DFT results

Crystal, Symmetry, System, Method, Remark, Result
(3-aminopropyl)triethoxysilane adsorbed on amorphous SiO2 with 2.1 OSiMe3 and 2.1 OH per nm², -, "undissociated, 0.69 molecules/nm²", r2SCAN+rVV10, "distant slab atoms move, so it may depend on the cell's size; one small patch, and a learned potential made the glass; the surface is metastable, as it has a lower form", "minimum H-bond length, surface O-H···N (H···acceptor distance) 1.56 Å"
Ga-on-Hf substitutional defect near the amorphous HfO₂/amorphous InGaZn₄O₇ heterointerface, -, "at a depth of 3.8 Å in amorphous HfO₂ from interface 1, 7-fold coordinated by O", HSE06 hybrid DFT, one site in one model; a metastable level; includes a wider rearrangement of the stack; not converged with the cell's size; its depth differs with its charge; this method missed its lab check; includes rebonding, "1D configuration coordinate offset ΔQ, charge states +1/0 17.6 amu^½ Å"
"a-InGaZnO₄ (low density, 5.53 g/cc)", -, "Ga atom (bonded to 4 O; 3.94 Å from the defect) at interstitial H (charge -1; as H on metal; nearest metals Zn at 1.6 Å, Zn at 1.7 Å, Zn at 2.9 Å, Zn at 3.1 Å and In at 3.3 Å)", LAK on r2SCAN geometries, such values missed their lab check; a learned potential made the glass; usually not the lowest form at this charge, ⁷¹Ga quadrupole coupling constant (C_Q) 34.0 MHz
4H-SiC, P63mc, "interstitial F next to interstitial F, 4H polytype, charge -1, spin 1/2, about Cs symmetry, nucleus: C with 3 Si at 1.81 to 1.86 Å, with the most spin", PBEsol on HSE06 geometries, this charge is never the stable one, ¹³C Fermi contact term a 63.3 MHz; axial component b of the carbon-13 hyperfine tensor (A∥ = a + 2b) 62.3 MHz; N↑ − N↓ in the atom's Voronoi cell 0.637 electrons
β-Si₃N₄, -, "interstitial oxygen atom next to aluminum on the silicon site, charge +1, spin 1, about C1 symmetry, nucleus: Al with 4 N at 1.79 to 1.95 Å and 1 O at 1.92 Å, part of the defect, 1.88 Å from the atom with the most spin", r2SCAN on HSE06 geometries, -, ²⁷Al CQ 13.0 MHz; N↑ − N↓ in the atom's Voronoi cell -0.007 electrons
hafnium substituted on the zirconium site at the 180° domain wall on (100) in ferroelectric Pca2_1 ZrO₂, -, "tetragonal order parameter of equal sign on both sides, polar layers in registry, charge q = 0, defect at (0, 0, 0) referred to the nonpolar parent cell, 51 Å² of wall per defect", r2SCAN on r2SCAN+rVV10 geometries, not checked against measurements, unsigned energy difference of the defect between the two domains 0.000 eV
EI fragmentation ZrH₃(SH) + e⁻ → [SH]⁺ + ZrH₃ + 2e⁻ (gas phase), -, -, PBE0-D3(BJ)//ωB97X-D3(BJ), not checked against measurements, 0 K thermochemical threshold energy 14.34 eV
free-standing (011) slab of polar orthorhombic (Pca21) ZrO₂ with 8 cation layers, -, "c as polar axis, peroxo groups on both surfaces from 3 additional O per 38 Å² on each", r2SCAN+rVV10, not checked against measurements, "relative energy of the parent bulk polymorph, referenced to bulk monoclinic P21/c 34.8 meV per cation; ΔE_vac (P+ surface minus P− surface) -0.82 eV"
aqueous complexation equilibrium NbO(OH)₄(H₂O)⁻ + H⁺ + Cl⁻ = NbOCl(OH)₃(H₂O)⁻ + H₂O, -, -, ωB97M-V/SMD//B3LYP-D4 with 12 explicit outer waters, "not checked against measurements, and ωB97M-V/SMD's mean absolute error on binding constants is 1.8 log units", log_10 K (25 °C) 3.5; ΔrG⦵(25 °C) -20.2 kJ mol⁻¹
amorphous hydrogenated silicon carbonitride (a-SiCN:H) containing 39 at.% hydrogen (Si₃₆N₂₂C₂₈H₅₄ model), -, "reaction Si-CH3 + H2O → Si-OH + CH4 of one molecule with one Si-CH3 bond, scissile bond of 1.85 Å chosen to give a low-energy product, attacked Si center bearing 2 N and 2 C, departing C bearing 3 H and 1 Si, angled 108°, 110° and 114° from that bond", PBE0-D3(BJ) on r2SCAN+rVV10 geometries, not checked against measurements; the glass is a bond-switching model, ΔE(free molecule + empty glass → pre-reaction complex) -0.40 eV
Si₀.₅Ge₀.₅(100)-(2×1) with its dimer atoms each bearing one F, -, "etch step (*Ge)(*GeF)(*Si)SiF → the surface without it + SiF2(g) (SiF2 leaving, with its neighbour's F), initial first coordination shell of one Si: F, Si, Ge and Ge at 1.59, 2.36, 2.39 and 2.47 Å respectively, in-plane cell area 1.22 nm²", RPBE//r2SCAN+rVV10, not checked against measurements; one random arrangement of the alloy, "energy change of the step to separated products, at the best site found 1.98 eV"
NH₃* + I* -> NH₂* + HI* on Ru (0001), -, -, r2SCAN+rVV10//rev-vdW-DF2, not checked against measurements, ΔEr (each adsorbed species calculated separately) 2.41 eV
bixbyite In₂O₃, Ia3̄, "chromium on the indium site, charge 0, spin 3/2, on the In site with 6 O at a mean 2.18 Å, about S6 symmetry, nucleus: Cr with 6 O at 2.05 Å, part of the defect and with the most spin", r2SCAN on HSE06 geometries, -, N↑ − N↓ in the atom's Voronoi cell 2.874 electrons
gaseous Sr(OH)2, -, name: dihydroxostrontium, ωB97X-D3(BJ), -, zero-point energy 0.668 eV; lowest harmonic vibrational frequency 68 cm^-1; highest harmonic vibrational frequency 3981 cm^-1
amorphous In-Ga-Zn oxide (In:Ga:Zn = 10:1:1), -, "Zn atom (bonded to 4 O at 1.97 to 2.06 Å), defect-free, quenched sample 2", r2SCAN with semicore states, such values missed their lab check; a learned potential made the glass, ⁶⁷Zn quadrupolar coupling constant C_Q -5.7 MHz
monoclinic HfO₂, P2₁/c, "silicon on the hafnium site next to nitrogen on the oxygen site, lowest-energy configuration for each charge state", HSE06 hybrid DFT, not checked against measurements, "formation energy relative to the unstrained crystal at -1.5% hydrostatic volume strain, charge -1, Fermi energy at the valence band edge 64 meV; formation energy relative to the unstrained crystal at +1.5% hydrostatic volume strain, charge -1, Fermi energy at the valence band edge -38 meV; formation enthalpy change of the defect in charge state -1 with -2% equibiaxial strain in the (001) plane, Fermi energy at the valence-band edge -204 meV; formation enthalpy change of the defect in charge state -1 with +2% equibiaxial strain in the (001) plane, Fermi energy at the valence-band edge 78 meV; formation energy change ΔE_form at the VBM for defect charge -1 (uniaxial stress ∥ [100], -1% strain) 15 meV; formation energy change ΔE_form at the VBM for defect charge -1 (uniaxial stress ∥ [100], +1% strain) -8 meV"